First-principles data

Within r2SCAN meta-GGA, Ti₃Pt₅/4H-SiC(0001̄) is found to have an interface energy of 1.53 J/m².